First-principles data

We ran transition-state theory on r²SCAN+rVV10 on (dimethylamino)trimethylsilane adsorbed on a-HfO2 (6.7 OH/nm²) (1.19 nm² surface unit cell) (remark: not checked against measurements; one patch of a glass that a learned potential made) and found that its Arrhenius activation energy Ea,des for desorption of the intact molecule, T = 250 °C is 1.04 eV, its lg(A/s⁻¹) for desorption of the undissociated molecule, T = 250 °C is 19.3, its lg(k_des/s⁻¹), molecular desorption, T = 150 °C is 6.9, its lg(k_des/s⁻¹), molecular desorption, T = 250 °C is 9.3, its lg(k_des/s⁻¹), molecular desorption, T = 350 °C is 10.9 and its lg(k_des/s⁻¹), molecular desorption, T = 450 °C is 12.1.

We ran transition-state theory on HSE06-D3(BJ)//r²SCAN+rVV10 on TaCl5 adsorbed on a full inhibitor layer of (dimethylamino)trimethylsilane (bound by SiMe3(NMe2) + H* → SiC3H9* + C2H7N; 2.8 per nm²), less one molecule per cell, on a-SiO2 (4.1 OH/nm²) (1.45 nm² surface unit cell) (remark: not checked against measurements; one patch of a glass that a learned potential made; the slab has a lower form; with estimated vibrations) and found that its Arrhenius activation energy Ea,des for desorption of the intact molecule, T = 400 °C is 0.93 eV, its lg(k_des/s⁻¹), molecular desorption, T = 250 °C is 8.5, its lg(k_des/s⁻¹), molecular desorption, T = 400 °C is 10.6 and its lg(k_des/s⁻¹), molecular desorption, T = 550 °C is 11.8.

When bis(ethylcyclopentadienyl)ruthenium adsorbed on a full inhibitor layer of benzenethiol (bound by PhSH → C6H5S* + ½ H2; 2.8 per nm²) on bare TiN(100) (1.78 nm² cell) is calculated with transition-state theory on optB88-vdW//r²SCAN+rVV10 (remark: not checked against measurements; with estimated vibrations), the Arrhenius activation energy Ea,des for desorption of the intact molecule, T = 250 °C is 0.88 eV, the lg(k_des/s⁻¹), molecular desorption, T = 150 °C is 7.7, the lg(k_des/s⁻¹), molecular desorption, T = 250 °C is 9.7 and the lg(k_des/s⁻¹), molecular desorption, T = 350 °C is 11.1.

We ran transition-state theory on HSE06-D3(BJ)//r²SCAN+rVV10 on bis(ethylcyclopentadienyl)ruthenium adsorbed on a-Ta2O5 (4.7 OH/nm²) (1.27 nm² surface unit cell) (remark: not checked against measurements; one patch of a glass that a learned potential made; the slab has a lower form) and found that its Arrhenius activation energy Ea,des for desorption of the intact molecule, T = 250 °C is 1.51 eV, its lg(k_des/s⁻¹), molecular desorption, T = 150 °C is -0.2, its lg(k_des/s⁻¹), molecular desorption, T = 250 °C is 3.2, its lg(k_des/s⁻¹), molecular desorption, T = 350 °C is 5.5 and its lg(k_des/s⁻¹), molecular desorption, T = 450 °C is 7.2.

When HfCl4 adsorbed on clean a-Al2O3 surface (1.11 nm² surface unit cell) is calculated with transition-state theory on r²SCAN+rVV10 (remark: one patch of a glass that a learned potential made), the Arrhenius activation energy Ea,des for desorption of the intact molecule, T = 250 °C is 2.97 eV, the lg(A/s⁻¹) for desorption of the undissociated molecule, T = 250 °C is 17.7, the lg(k_des/s⁻¹), molecular desorption, T = 150 °C is -17.7, the lg(k_des/s⁻¹), molecular desorption, T = 250 °C is -10.9, the lg(k_des/s⁻¹), molecular desorption, T = 350 °C is -6.4 and the lg(k_des/s⁻¹), molecular desorption, T = 450 °C is -3.1.

When MoO2Cl2 adsorbed on a full inhibitor layer of acetylacetone (enol) (bound by Hacac → C5H7O2* + ½ H2; 3.3 per nm²), less one molecule per cell, on bare Mo(110) (1.54 nm² cell) is calculated with transition-state theory on optB88-vdW//r²SCAN+rVV10 (remark: not checked against measurements; its electronic state is in doubt; with estimated vibrations), the Arrhenius activation energy Ea,des for desorption of the intact molecule, T = 400 °C is 2.82 eV, the lg(k_des/s⁻¹), molecular desorption, T = 250 °C is -9.1, the lg(k_des/s⁻¹), molecular desorption, T = 400 °C is -3.0 and the lg(k_des/s⁻¹), molecular desorption, T = 550 °C is 0.9.

We ran transition-state theory on r²SCAN+rVV10 on HfCl4 adsorbed on a full inhibitor layer of N,N-dimethylaniline (bound by PhNMe2 → C8H10N* + ½ H2; 1.9 per nm²) on bare Ru(0001) (1.57 nm² cell) (remark: not checked against measurements; with estimated vibrations) and found that its Arrhenius activation energy Ea,des for desorption of the intact molecule, T = 250 °C is 0.58 eV, its lg(A/s⁻¹) for desorption of the undissociated molecule, T = 250 °C is 16.5, its lg(k_des/s⁻¹), molecular desorption, T = 150 °C is 9.5, its lg(k_des/s⁻¹), molecular desorption, T = 250 °C is 10.9 and its lg(k_des/s⁻¹), molecular desorption, T = 350 °C is 11.7.

We ran transition-state theory on optB88-vdW//r²SCAN+rVV10 on butanethiol adsorbed on amorphous WO3 with 4.1 OH/nm² (model of the native oxide on W) (1.46 nm² surface unit cell) (remark: not checked against measurements; one patch of a glass that a learned potential made) and found that its Arrhenius activation energy Ea,des for desorption of the intact molecule, T = 250 °C is 0.91 eV, its lg(k_des/s⁻¹), molecular desorption, T = 150 °C is 6.4, its lg(k_des/s⁻¹), molecular desorption, T = 250 °C is 8.5, its lg(k_des/s⁻¹), molecular desorption, T = 350 °C is 9.9 and its lg(k_des/s⁻¹), molecular desorption, T = 450 °C is 10.9.

We ran transition-state theory on r²SCAN+rVV10 on (1-ethyl-1,4-cyclohexadiene)(ethylbenzene)ruthenium adsorbed on Cu2O(100) with 5.6 bridging OH per 100 Å² (model for the native oxide on copper) (1.43 nm² surface unit cell) (remark: not checked against measurements; crowded by its periodic images) and found that its Arrhenius activation energy Ea,des for desorption of the intact molecule, T = 250 °C is 1.11 eV, its lg(A/s⁻¹) for desorption of the undissociated molecule, T = 250 °C is 18.7, its lg(k_des/s⁻¹), molecular desorption, T = 150 °C is 5.5, its lg(k_des/s⁻¹), molecular desorption, T = 250 °C is 8.0, its lg(k_des/s⁻¹), molecular desorption, T = 350 °C is 9.7 and its lg(k_des/s⁻¹), molecular desorption, T = 450 °C is 10.9.

We ran transition-state theory on rev-vdW-DF2//r²SCAN+rVV10 on bis(ethylcyclopentadienyl)ruthenium adsorbed on a full inhibitor layer of (dimethylamino)trimethylsilane (bound by SiMe3(NMe2) → SiC5H14N* + ½ H2; 2.0 per nm²) on clean (0001) facet of Co (1.47 nm² surface unit cell) (remark: not checked against measurements; with estimated vibrations) and found that its Arrhenius activation energy Ea,des for desorption of the intact molecule, T = 250 °C is 0.68 eV, its lg(k_des/s⁻¹), molecular desorption, T = 150 °C is 10.2, its lg(k_des/s⁻¹), molecular desorption, T = 250 °C is 11.7 and its lg(k_des/s⁻¹), molecular desorption, T = 350 °C is 12.8.

When bis(ethylcyclopentadienyl)ruthenium adsorbed on a full inhibitor layer of methanesulfonic acid (bound by MeSO3H → CH3SO3* + ½ H2; 5.4 per nm²), less one molecule per cell, on clean (111) facet of Cu (1.48 nm² surface unit cell) is calculated with transition-state theory on rev-vdW-DF2//r²SCAN+rVV10 (remark: not checked against measurements; the reference layer relaxed to a lower form; with estimated vibrations), the Arrhenius activation energy Ea,des for desorption of the intact molecule, T = 250 °C is 0.60 eV, the lg(k_des/s⁻¹), molecular desorption, T = 150 °C is 11.0 and the lg(k_des/s⁻¹), molecular desorption, T = 250 °C is 12.4.

When MoCl5 adsorbed on clean TiC(100) (1.21 nm² surface unit cell) is calculated with transition-state theory on optB88-vdW//r²SCAN+rVV10 (remark: not checked against measurements), the Arrhenius activation energy Ea,des for desorption of the intact molecule, T = 250 °C is 4.03 eV, the lg(k_des/s⁻¹), molecular desorption, T = 150 °C is -28.6, the lg(k_des/s⁻¹), molecular desorption, T = 250 °C is -19.4, the lg(k_des/s⁻¹), molecular desorption, T = 350 °C is -13.2 and the lg(k_des/s⁻¹), molecular desorption, T = 450 °C is -8.7.

We ran transition-state theory on r²SCAN+rVV10 on trichloro(propyl)silane adsorbed on clean (110) facet of W (1.13 nm² surface unit cell) and found that its Arrhenius activation energy Ea,des for desorption of the intact molecule, T = 250 °C is 0.92 eV, its lg(A/s⁻¹) for desorption of the undissociated molecule, T = 250 °C is 17.6, its lg(k_des/s⁻¹), molecular desorption, T = 150 °C is 6.6, its lg(k_des/s⁻¹), molecular desorption, T = 250 °C is 8.7, its lg(k_des/s⁻¹), molecular desorption, T = 350 °C is 10.1 and its lg(k_des/s⁻¹), molecular desorption, T = 450 °C is 11.1.

We ran transition-state theory on rev-vdW-DF2//r²SCAN+rVV10 on tetrakis(dimethylamido)molybdenum adsorbed on a full inhibitor layer of acetylacetone (enol) (bound by Hacac + NH2* → C5H7O2* + NH3; 3.4 per nm²) on a-Si3N4 with 4.3 NH2/nm² and 4.3 NH/nm² (1.16 nm² surface unit cell) (remark: not checked against measurements; one patch of a glass that a learned potential made; the slab has a lower form; with estimated vibrations) and found that its Arrhenius activation energy Ea,des for desorption of the intact molecule, T = 250 °C is 0.84 eV, its lg(k_des/s⁻¹), molecular desorption, T = 150 °C is 9.7, its lg(k_des/s⁻¹), molecular desorption, T = 250 °C is 11.7 and its lg(k_des/s⁻¹), molecular desorption, T = 350 °C is 12.9.

When H2 adsorbed on a full inhibitor layer of ethanol (bound by EtOH + OH* → C2H5O* + H2O; 4.1 per nm²) on a-TiO2 (4.1 OH/nm²) (1.46 nm² surface unit cell) is calculated with transition-state theory on optB88-vdW//r²SCAN+rVV10 (remark: r2SCAN+rVV10 missed its lab check on layers' densities and losses; one patch of a glass that a learned potential made), the Arrhenius activation energy Ea,des for desorption of the intact molecule, T = 250 °C is 0.01 eV, the lg(k_des/s⁻¹), molecular desorption, T = 150 °C is 12.5, the lg(k_des/s⁻¹), molecular desorption, T = 250 °C is 12.5, the lg(k_des/s⁻¹), molecular desorption, T = 350 °C is 12.6 and the lg(k_des/s⁻¹), molecular desorption, T = 450 °C is 12.5.

When tricarbonyl(trimethylenemethane)ruthenium adsorbed on a full inhibitor layer of acetylacetone (enol) (bound by Hacac + OH* → C5H7O2* + H2O; 2.8 per nm²), less one molecule per cell, on wurtzite CoO(0001) with 5.7 bridging OH per nm² (a model of cobalt's native oxide) (1.40 nm² cell) is calculated with transition-state theory on optB88-vdW//r²SCAN+rVV10 (remark: not checked against measurements; this method nearly closes the oxide's gap; with estimated vibrations), the Arrhenius activation energy Ea,des for desorption of the intact molecule, T = 250 °C is 0.67 eV, the lg(k_des/s⁻¹), molecular desorption, T = 150 °C is 9.5, the lg(k_des/s⁻¹), molecular desorption, T = 250 °C is 11.1 and the lg(k_des/s⁻¹), molecular desorption, T = 350 °C is 12.1.

We ran transition-state theory on ωB97M-V//r²SCAN+rVV10 on tetrakis(tert-butoxo)hafnium adsorbed on hydroxylated (-111) surface of monoclinic ZrO2, with 4.5 bridging OH groups per nm² (1.33 nm² surface unit cell) (remark: not checked against measurements; includes a rearrangement of the surface) and found that its Arrhenius activation energy Ea,des for desorption of the intact molecule, T = 250 °C is 2.86 eV, its lg(k_des/s⁻¹), molecular desorption, T = 150 °C is -9.4, its lg(k_des/s⁻¹), molecular desorption, T = 250 °C is -2.9, its lg(k_des/s⁻¹), molecular desorption, T = 350 °C is 1.5 and its lg(k_des/s⁻¹), molecular desorption, T = 450 °C is 4.7.

We ran transition-state theory on HSE06-D3(BJ)//r²SCAN+rVV10 on HfCl4 adsorbed on a full inhibitor layer of 3-hexyne (bound by hexyne + H* → C6H11*; 2.7 per nm²) on Mo native oxide, modeled as a-MoO3 with 4.1 OH/nm² (1.46 nm² surface unit cell) (remark: not checked against measurements; one patch of a glass that a learned potential made; with estimated vibrations) and found that its Arrhenius activation energy Ea,des for desorption of the intact molecule, T = 250 °C is 0.94 eV, its lg(k_des/s⁻¹), molecular desorption, T = 150 °C is 6.5, its lg(k_des/s⁻¹), molecular desorption, T = 250 °C is 8.7 and its lg(k_des/s⁻¹), molecular desorption, T = 350 °C is 10.2.

When methoxo(methyl)bis(methylcyclopentadienyl)hafnium adsorbed on bare cubic TaN(100), distorted (1.54 nm² surface unit cell) is calculated with transition-state theory on rev-vdW-DF2//r²SCAN+rVV10 (remark: not checked against measurements; a structure isn't fully relaxed; its electronic state is in doubt; the ideal slab's distortion is peculiar to this cell), the Arrhenius activation energy Ea,des for desorption of the intact molecule, T = 250 °C is 1.71 eV, the lg(k_des/s⁻¹), molecular desorption, T = 150 °C is 1.1, the lg(k_des/s⁻¹), molecular desorption, T = 250 °C is 5.0, the lg(k_des/s⁻¹), molecular desorption, T = 350 °C is 7.6 and the lg(k_des/s⁻¹), molecular desorption, T = 450 °C is 9.5.